1. Ni16O15(OH)2 (P-1): r2SCAN+U+rVV10 shear modulus 92 GPa, Young's modulus E 238 GPa